When lead at the indium position in Mg2AgInTe4 (magnesium silver indium telluride) (space group I-42m, #121) (1 of 5 replaced) is calculated with r2SCAN, the substitution energy is 1.1 eV.
We ran SG4 on Al substituting for Si (site 7 of 7) in Sn3Ge2Si7 (space group P3m1) (1 in 21) and found that its substitution energy is 0.6 eV.
We ran SOGGA11 on gold at the cobalt position in cobalt distannide (CoSn2) (space group I4/mcm, #140) (1 of 8 replaced) (remark: doubtful: it includes the strain energy of another functional's geometry) and found that its substitution energy is 0.2 eV.
We ran HSE06 on tungsten at the tantalum position in tantalum dioxide fluoride (TaO2F) (space group Ima2, #46) (1 of 8 replaced) (remark: doubtful: it includes the strain energy of another functional's geometry) and found that its substitution energy is 4.1 eV.
When Mn substituting for Mg in MgCu5 (space group P6/mmm) (1 in 6) is calculated with r2SCAN, the substitution energy is 0.7 eV.
We ran PBEsol on Pt substituting for Zr in BaZrO3 (space group I4/mcm) (1 in 8) and found that its substitution energy is 8.6 eV.
We ran vdW-DF3-opt2 on gold at the copper position in Ba2CuO4 (barium copper oxide) (space group I4/mmm, #139) (1 of 5 replaced) (remark: doubtful: it includes the strain energy of another functional's geometry) and found that its substitution energy is 0.6 eV.
When Na substituting for Ge in MnGaGe (space group P4/nmm) (1 in 8) is calculated with PET-OMat-S (machine-learned potential), the substitution energy is 1.8 eV.
When nickel at the ruthenium position in Ca2RuIr3Si4 (calcium ruthenium iridium silicide) (space group P-4m2, #115) (1 of 4 replaced) is calculated with PBEsol, the substitution energy is 0.2 eV.
When iron at the nickel position in Sc3Ru2Ni intermetallic (space group P4/mmm, #123) (1 of 4 replaced) is calculated with r2SCAN, the substitution energy is 1.2 eV.
When titanium at the hafnium position in HfZrNbN3 (hafnium zirconium niobium nitride) (space group P-6m2, #187) (1 of 8 replaced) is calculated with PBEsol, the substitution energy is 0.1 eV.
We ran LAK on rhodium at the chromium position in C11b AlCr2 (1 of 18 replaced) (remark: doubtful: it includes the strain energy of another functional's geometry) and found that its substitution energy is -1.4 eV.
When La substituting for Sc in ScTaAl4 (space group F-43m) (1 in 4) is calculated with HSE06, the substitution energy is 1.3 eV.
We ran r2SCAN on Sb substituting for Sn in La5AuSn2 (space group Pbam) (1 in 8) and found that its substitution energy is -0.9 eV.
We ran r2SCAN on aluminum at the gallium position in W3Ga intermetallic (space group Pm-3n, #223) (1 of 8 replaced) and found that its substitution energy is -0.6 eV.
We ran r2SCAN on lead at the aluminum position (site 1 of 2) in Al2In4P5As (space group Pmm2, #25) (1 of 4 replaced) and found that its substitution energy is 2.2 eV.
We ran HSE06 on gold at the copper position (next to 3 In and 6 Y) in YCuIn intermetallic (space group P31m, #157) (1 of 9 replaced) and found that its substitution energy is -1.2 eV.
When Cu substituting for Zn (next to 8 Zn) in YScZn6 (space group P4/mmm) (1 in 24) is calculated with PBEsol, the substitution energy is 0.0 eV.
We ran r2SCAN on arsenic at the tin position in SnMo6Se8 Chevrel phase (1 of 4 replaced) and found that its substitution energy is 1.4 eV.
When bismuth at the germanium position (site 1 of 5) in Sn4Si4C3Ge5 (space group P1, #1) (1 of 10 replaced) is calculated with r2SCAN (remark: doubtful: it includes the strain energy of another functional's geometry), the substitution energy is 1.7 eV.
When scandium at the niobium position (14-fold site) in Nb4W2Mo3 intermetallic (space group P-3m1, #164) (1 of 16 replaced) is calculated with BLYP (remark: doubtful: it includes the strain energy of another functional's geometry), the substitution energy is 0.6 eV.
We ran r²SCAN+SOC on Se substituting for Te (site 1 of 2) in Y8GeAs3Te4 (space group R-3m) (1 in 8) (remark: doubtful: it includes the strain energy of another functional's geometry) and found that its substitution energy is -0.7 eV.
We ran HSE06 on zinc at the copper position in stannite copper cobalt tin selenide (1 of 8 replaced) (remark: doubtful: it includes the strain energy of another functional's geometry) and found that its substitution energy is -0.1 eV.
When iridium at the zirconium position in zirconium monosulfide (ZrS) (space group P4/nmm, #129) (1 of 16 replaced) is calculated with r2SCAN (remark: doubtful: the cells may differ in a second way, such as a distortion that only some of them made, so their differences needn't come from the stated change), the substitution energy is 1.9 eV.
When lithium at the aluminum position (site 4 of 4) in Mo3Al8 intermetallic (space group C2/m, #12) (1 of 24 replaced) is calculated with r²SCAN+SOC, the substitution energy is 1.1 eV.
When zirconium at the gadolinium position in pyrochlore gadolinium titanate (1 of 8 replaced) is calculated with SevenNet-l3i5 (machine-learned potential), the substitution energy is 1.0 eV.
We ran optB86b-vdW on tellurium at the selenium position in Ni3In2Se2 (nickel indium selenide) (space group R-3m, #166) (1 of 8 replaced) (remark: doubtful: it includes the strain energy of another functional's geometry) and found that its substitution energy is 0.7 eV.
We ran HSE06 on aluminum at the germanium position in TaNb2Ge2 (tantalum niobium germanide) (space group P4/mbm, #127) (1 of 12 replaced) and found that its substitution energy is 0.0 eV.
When mercury at the indium position in HfIn2 intermetallic (space group P4/mmm, #123) (1 of 16 replaced) is calculated with HSE06, the substitution energy is 0.3 eV.
When bismuth at the antimony position in Sr2Ba2Sb2O (space group I4/mmm, #139) (1 of 10 replaced) is calculated with r2SCAN, the substitution energy is 0.3 eV.
When palladium at the silicon position in orthorhombic platinum monosilicide (1 of 16 replaced) is calculated with MACE-MPA-0 (machine-learned potential), the substitution energy is 0.6 eV.
We ran r2SCAN on tin at the indium position (11-fold site) in PdIn2 intermetallic (space group C2/m, #12) (1 of 24 replaced) and found that its substitution energy is 0.1 eV.